compound, space group, method, remark, result
Al₂ZrHf₂, "P4/mbm, no. 127", r²SCAN, -, ρλ along the worst axis 19.5 ×10⁻¹⁶ Ω m²
V2MnRh, P4/mmm, r²SCAN, -, J_s 0.26 T; spin polarization P at the Fermi energy 27 %
VS2, C2/m, r2SCAN+rVV10, -, first-neighbor distance r(V–S) 2.34 Å
Sn₂Cu₅Te₇, "C2, no. 5", r2SCAN+rVV10, -, number of 3d electrons per copper atom in filled states 9.8; occupied Cu 3d band centre relative to E_F -2.50 eV; number of 5s electrons per tin atom in filled states 1.5; occupied Sn 5s band centre relative to E_F -8.09 eV; number of 5p electrons per tin atom in filled states 2.2; number of 5s electrons per tellurium atom in filled states 1.8
Zn₄PdIr₂, "I4/mmm, no. 139", r²SCAN, "metallic, and in good metals electrons carry most of the heat", electronic thermal conductivity κ_e at 300 K estimated using the Wiedemann-Franz law 110 W/(m K); ratio of bulk modulus to shear modulus 2.25; longitudinal wave speed c_L 4.80 km s⁻¹; sound velocity v_T (shear mode) 2.54 km s⁻¹; mean sound speed 2.83 km s⁻¹; T_D 342 K; minimum lattice thermal conductivity κ_min 0.90 W/(m K)
Ga₃Ir₂Ca, "Cmcm, no. 63", r²SCAN, -, shear modulus 47.3 GPa; E 123 GPa; Poisson's ratio ν 0.31; ρ_calc 9.81 g/cm3; K 100 GPa; universal anisotropic index 0.89
VNpTlO₆, "C2, no. 5", r2SCAN shifted to the HSE06 gap, -, photon energy at which the direct absorption coefficient reaches 1 μm⁻¹ 4.11 eV; computed absorption onset energy minus bandgap 0.90 eV; photon energy at which the direct absorption coefficient reaches 10 μm⁻¹ 4.81 eV; absorption coefficient at 589 nm from direct transitions 0.00 per μm; η_max of an ideal 0.5 μm thick solar cell (direct transitions only) 0.3 %
ZnPd₆Sr₂Si, "C2/m, no. 12", r²SCAN, -, "absorption cross section per particle volume (C_abs/V) for a small sphere immersed in water, 400 to 700 nm 18 μm²/μm³; absorption cross section per particle volume (C_abs/V) for a small sphere immersed in water, 700 to 1350 nm 7.3 μm²/μm³"
BiRh₆Mg₅, "Cmmm, no. 65", r²SCAN, -, average Bader volume of Mg 5.2 Å^3; average Bader volume of Rh 23.2 Å^3; average Bader volume of Bi 18.8 Å^3
MnSbO₄, "Pbcn, no. 60", r2SCAN+U, -, density of states effective mass for electrons 1.3 m_e; effective density of states at the conduction band edge at 300 K 3.7e+19 cm^-3; splitting between the lowest CB and the next like-spin CB 0.31 eV; energy separation to the opposite-spin conduction band minimum 1.21 eV; hole mass 2.9 m_e; DOS effective mass m*_DOS (holes) 3.8 m_e
WTiFeO₆, "P4₂nm, no. 102", r2SCAN+U, -, number of 3d electrons per iron atom in filled states 6.1; barycentre of the filled part of the Fe 3d band referenced to the valence band edge E_v -3.40 eV; number of 3d electrons per titanium atom in filled states 1.8; barycentre of the filled part of the Ti 3d band referenced to the valence band edge E_v -4.75 eV; number of 5d electrons per tungsten atom in filled states 2.9; barycentre of the filled part of the W 5d band referenced to the valence band edge E_v -5.86 eV
Zr2Fe5GaB2, P4/mbm, r²SCAN, -, volume 12.3 Å³ per atom